Relaxed structures from a DFT study of the reaction ZnEt2 → ZnEt* + Et* (dissociative adsorption) on bare monoclinic HfO2(-111)

They can include metastable forms, forms that only their symmetry keeps from distorting, and reference structures, such as a clean host or a free molecule. Many lattices were held, and may come from another functional. Learned potentials proposed many of the starting structures, and made any amorphous part.

A slab (4 C, 10 H, 36 Hf, 72 O and 1 Zn atoms), relaxed in r2SCAN+rVV10 with the first 36 atoms held:
123
Lattice="11.8704 0 0 -4.9449 11.0328 0 0 0 27.5" pbc="T T F"
O 7.925 3.174 6
O 2.319 6.852 6
O -3.286 10.529 6
O 10.59 0.415 6.448
O 4.985 4.093 6.448
O -0.62 7.771 6.448
O 4.385 0.5 6.553
O -1.22 4.177 6.553
O 5.045 7.855 6.553
O 8.164 0.628 6.949
Hf 9.442 2.306 6.904
O 2.559 4.306 6.949
Hf 3.837 5.984 6.904
O -3.046 7.983 6.949
Hf -1.768 9.662 6.904
O 1.771 1.988 7.136
O 8.036 5.665 7.136
O 2.431 9.343 7.136
Hf 3.791 2.556 7.16
Hf -1.815 6.234 7.16
Hf 4.451 9.911 7.16
Hf 6.25 0.095 7.445
Hf 0.579 0.316 7.425
Hf 0.645 3.773 7.445
Hf 6.844 3.994 7.425
Hf 6.91 7.45 7.445
Hf 1.239 7.671 7.425
O 5.826 2.099 7.943
O 0.221 5.776 7.943
O 6.486 9.454 7.943
O -0.571 2.208 8.154
O 5.695 5.886 8.154
O 0.089 9.564 8.154
O 8.513 3.061 8.492
O 2.908 6.738 8.492
O -2.697 10.416 8.492
O 3.74 2.89 9.127
O -1.869 6.576 9.132
O 4.401 10.25 9.129
O 6.633 0.184 9.5
O 1.029 3.859 9.495
O 7.302 7.541 9.502
O 0.229 0.258 9.733
O 6.494 3.941 9.726
O 0.886 7.627 9.734
Hf 5.49 2.026 10.027
Hf -0.124 5.709 10.031
Hf 6.149 9.379 10.03
O 4.212 0.432 10.204
O -1.391 4.105 10.182
O 4.878 7.784 10.181
Hf -0.285 2.241 10.264
Hf 5.983 5.922 10.27
Hf 0.367 9.61 10.307
Hf 8.54 3.538 10.497
Hf 2.933 7.218 10.485
Hf -2.669 10.887 10.503
O 9.645 1.669 10.576
O 4.04 5.354 10.572
O -1.573 9.031 10.587
Hf 8.372 0.082 10.733
Hf 2.768 3.763 10.724
Hf -2.833 7.427 10.757
O 1.766 1.836 11.033
O 8.023 5.513 11.042
O 2.423 9.198 11.037
O 7.221 1.918 11.275
O 1.623 5.609 11.254
O -3.984 9.279 11.291
O 4.523 2.895 11.63
O -1.101 6.547 11.644
O 5.158 10.22 11.634
O -0.254 2.735 12.262
O 6.006 6.411 12.276
O 0.407 10.09 12.313
O 8.83 3.56 12.609
O 3.227 7.263 12.604
O -2.367 10.948 12.665
O 8.032 0.005 12.827
O 2.428 3.704 12.796
O -3.197 7.343 12.841
Hf 1.407 1.797 13.3
Hf 7.613 2.006 13.323
Hf 7.68 5.465 13.337
Hf 2.004 5.689 13.304
Hf 2.084 9.12 13.279
Hf -3.6 9.363 13.332
O 0.198 0.124 13.525
Hf 4.468 3.276 13.589
O 6.489 3.796 13.604
Hf -1.135 6.862 13.64
O 0.888 7.458 13.583
Hf 5.122 10.584 13.6
O 0.107 5.121 13.803
O 5.71 1.489 13.895
Hf -1.191 3.462 13.859
Hf 5.082 7.165 13.865
O 6.366 8.845 13.863
Hf -0.562 10.931 13.95
O -1.677 8.889 14.096
O 9.474 1.597 14.217
O 3.873 5.295 14.206
O 3.268 1.774 14.267
O -2.341 5.316 14.32
O 3.93 9.035 14.304
O 0.326 2.576 14.757
O 6.595 6.281 14.77
O 1.021 9.887 14.793
H 1.595 0.406 15.805
H -0.404 6.27 15.948
Zn -0.382 8.949 15.893
H -3.254 9.679 16.076
H 3.915 0.763 16.329
C -2.881 10.662 16.42
C -1.352 10.747 16.391
C -0.551 7.13 16.626
H -2.738 6.984 16.731
H 0.306 7.019 17.305
C -1.866 6.941 17.393
H -0.961 10.47 17.388
H -3.311 10.792 17.419
H -1.913 5.977 17.913
H -2 7.722 18.149

A slab (4 C, 10 H, 36 Hf, 72 O and 1 Zn atoms), relaxed in r2SCAN+rVV10 with the first 36 atoms held:
123
Lattice="11.8704 0 0 -4.9449 11.0328 0 0 0 27.5" pbc="T T F"
O 7.925 3.174 6
O 2.319 6.852 6
O -3.286 10.529 6
O 10.59 0.415 6.448
O 4.985 4.093 6.448
O -0.62 7.771 6.448
O 4.385 0.5 6.553
O -1.22 4.177 6.553
O 5.045 7.855 6.553
O 8.164 0.628 6.949
Hf 9.442 2.306 6.904
O 2.559 4.306 6.949
Hf 3.837 5.984 6.904
O -3.046 7.983 6.949
Hf -1.768 9.662 6.904
O 1.771 1.988 7.136
O 8.036 5.665 7.136
O 2.431 9.343 7.136
Hf 3.791 2.556 7.16
Hf -1.815 6.234 7.16
Hf 4.451 9.911 7.16
Hf 6.25 0.095 7.445
Hf 0.579 0.316 7.425
Hf 0.645 3.773 7.445
Hf 6.844 3.994 7.425
Hf 6.91 7.45 7.445
Hf 1.239 7.671 7.425
O 5.826 2.099 7.943
O 0.221 5.776 7.943
O 6.486 9.454 7.943
O -0.571 2.208 8.154
O 5.695 5.886 8.154
O 0.089 9.564 8.154
O 8.513 3.061 8.492
O 2.908 6.738 8.492
O -2.697 10.416 8.492
O 3.741 2.899 9.128
O -1.867 6.582 9.128
O 4.402 10.255 9.128
O 6.634 0.186 9.498
O 1.032 3.858 9.496
O 7.3 7.542 9.5
O 0.231 0.261 9.733
O 6.493 3.943 9.727
O 0.885 7.626 9.735
Hf 5.488 2.028 10.027
Hf -0.121 5.707 10.033
Hf 6.15 9.379 10.029
O 4.208 0.434 10.181
O -1.392 4.105 10.169
O 4.874 7.786 10.177
Hf -0.283 2.245 10.266
Hf 5.982 5.925 10.269
Hf 0.368 9.611 10.293
Hf 8.541 3.542 10.496
Hf 2.932 7.214 10.49
Hf -2.669 10.891 10.503
O 9.648 1.672 10.583
O 4.043 5.355 10.58
O -1.566 9.032 10.599
Hf 8.373 0.087 10.73
Hf 2.767 3.766 10.732
Hf -2.834 7.429 10.749
O 1.768 1.839 11.04
O 8.022 5.517 11.04
O 2.42 9.199 11.034
O 7.222 1.923 11.272
O 1.625 5.604 11.261
O -3.984 9.28 11.287
O 4.518 2.887 11.635
O -1.122 6.526 11.633
O 5.156 10.216 11.632
O -0.243 2.763 12.261
O 6.02 6.437 12.271
O 0.422 10.157 12.292
O 8.836 3.567 12.606
O 3.239 7.265 12.612
O -2.355 10.942 12.656
O 8.038 0.013 12.822
O 2.429 3.713 12.81
O -3.185 7.359 12.84
Hf 1.412 1.808 13.309
Hf 7.618 2.013 13.32
Hf 7.685 5.472 13.332
Hf 2.004 5.701 13.324
Hf 2.096 9.129 13.262
Hf -3.595 9.37 13.332
O 0.855 7.488 13.427
O 0.198 0.139 13.498
Hf 4.471 3.275 13.594
O 6.491 3.802 13.585
Hf -1.133 6.885 13.623
Hf 5.126 10.593 13.596
O 0.11 5.149 13.828
O 5.721 1.493 13.911
Hf -1.186 3.48 13.858
Hf 5.089 7.17 13.865
O 6.376 8.861 13.883
Hf -0.536 10.914 13.917
O -1.682 8.907 14.142
O 9.48 1.606 14.213
O 3.898 5.291 14.194
O 3.275 1.757 14.272
O -2.339 5.328 14.315
O 3.933 9.043 14.298
O 0.328 2.588 14.76
O 6.601 6.282 14.766
O 1.012 9.867 14.768
H -3.236 10.793 15.468
H 1.93 7.01 15.599
H -0.688 6.318 15.952
Zn -0.408 8.982 16
H 3.96 0.686 16.279
H 1.504 5.553 16.536
C 1.379 6.642 16.483
C -0.087 7.083 16.476
C -2.853 10.651 16.495
C -1.328 10.709 16.554
H -3.238 9.684 16.838
H 1.588 0.407 17.064
H 1.922 7.072 17.329
H -0.49 6.991 17.493
H -1.01 10.651 17.605

A slab (4 C, 10 H, 36 Hf, 72 O and 1 Zn atoms), relaxed in r2SCAN+rVV10 with the first 36 atoms held:
123
Lattice="11.8704 0 0 -4.9449 11.0328 0 0 0 27.5" pbc="T T F"
O 7.924 3.174 6
O 2.319 6.852 6
O -3.286 10.529 6
O 10.59 0.416 6.448
O 4.985 4.093 6.448
O -0.62 7.771 6.448
O 4.385 0.5 6.553
O -1.22 4.177 6.553
O 5.045 7.855 6.553
O 8.164 0.628 6.949
Hf 9.442 2.306 6.904
O 2.559 4.306 6.949
Hf 3.837 5.984 6.904
O -3.046 7.983 6.949
Hf -1.768 9.662 6.904
O 1.771 1.988 7.136
O 8.036 5.665 7.136
O 2.431 9.343 7.136
Hf 3.79 2.556 7.16
Hf -1.815 6.234 7.16
Hf 4.451 9.911 7.16
Hf 6.25 0.095 7.445
Hf 0.579 0.316 7.425
Hf 0.645 3.773 7.445
Hf 6.844 3.994 7.425
Hf 6.91 7.45 7.445
Hf 1.239 7.671 7.425
O 5.826 2.098 7.943
O 0.221 5.776 7.943
O 6.486 9.454 7.943
O -0.571 2.208 8.154
O 5.695 5.886 8.154
O 0.09 9.564 8.154
O 8.513 3.06 8.492
O 2.908 6.738 8.492
O -2.697 10.416 8.492
O 3.731 2.873 9.132
O -1.872 6.565 9.13
O 4.406 10.25 9.129
O 6.628 0.183 9.504
O 1.032 3.857 9.497
O 7.296 7.54 9.5
O 0.23 0.26 9.735
O 6.49 3.939 9.722
O 0.887 7.622 9.734
Hf 5.486 2.023 10.028
Hf -0.121 5.707 10.026
Hf 6.15 9.381 10.036
O -1.389 4.107 10.191
O 4.88 7.781 10.191
O 4.221 0.424 10.253
Hf -0.282 2.242 10.27
Hf 5.981 5.916 10.269
Hf 0.361 9.604 10.318
Hf 8.54 3.54 10.495
Hf 2.937 7.204 10.474
Hf -2.673 10.879 10.516
O 9.647 1.675 10.577
O 4.033 5.348 10.561
O -1.586 9.027 10.555
Hf 8.381 0.088 10.728
Hf 2.765 3.755 10.738
Hf -2.845 7.434 10.743
O 1.763 1.83 11.05
O 8.018 5.51 11.034
O 2.441 9.193 11.012
O 7.221 1.924 11.267
O 1.618 5.608 11.268
O -3.985 9.282 11.293
O 4.525 2.904 11.631
O -1.093 6.57 11.629
O 5.161 10.223 11.639
O -0.259 2.735 12.27
O 5.988 6.373 12.283
O 0.377 9.922 12.346
O 8.82 3.573 12.615
O 3.217 7.27 12.604
O -2.378 10.927 12.688
O 2.421 3.696 12.809
O -3.223 7.334 12.812
O 3.087 11.028 12.808
Hf 2.072 9.075 13.193
Hf 1.397 1.784 13.323
Hf 7.591 2.001 13.314
Hf 7.682 5.454 13.332
Hf 1.997 5.682 13.323
Hf -3.592 9.345 13.357
O 0.189 0.114 13.546
Hf 4.465 3.25 13.596
O 6.484 3.791 13.621
Hf -1.144 6.894 13.599
Hf 5.127 10.584 13.614
O 0.9 7.449 13.694
O 0.099 5.128 13.821
O 6.332 8.828 13.835
O 5.696 1.477 13.891
Hf -1.198 3.479 13.86
Hf 5.085 7.141 13.873
O -1.695 8.844 14.106
Hf -0.612 10.896 14.051
O 9.44 1.602 14.215
O 3.861 5.294 14.217
O 3.257 1.76 14.271
O -2.338 5.353 14.321
O 3.879 9.051 14.37
O 0.298 2.572 14.768
O 6.593 6.275 14.773
O 1.211 9.996 14.806
H -3.297 9.829 15.846
Zn 2.558 10.209 16.015
H 10.419 0.42 16.079
H 1.646 0.567 16.066
C -1.301 10.687 16.191
H 5.585 9.678 16.337
C -2.814 10.672 16.39
H -0.863 9.776 16.62
H 4.059 0.507 16.754
C 5.313 10.634 16.799
C 3.882 10.632 17.343
H -3.128 10.506 17.43
H 6.053 10.813 17.587
H 8.588 0.57 17.789
H 3.786 9.895 18.148
